First-principles data

Within r²SCAN, wurtzite CdSe (P63mc) with Cl on 1.39% of the Se sites (2.4×10²⁰ cm⁻³) (periodic array of neutral dopants, at the undoped r2SCAN+rVV10 lattice, site symmetry 3m) (remark: not checked against measurements) is found to have a mean nearest-neighbor distance of Cl of 2.799 Å, a shortest nearest-neighbor distance of Cl of 2.794 Å, a longest nearest-neighbor distance of Cl of 2.813 Å, a displacement of Cl from the lattice site of 0.00 Å and a mean nearest-neighbor distance of the replaced atom in the undoped host of 2.642 Å.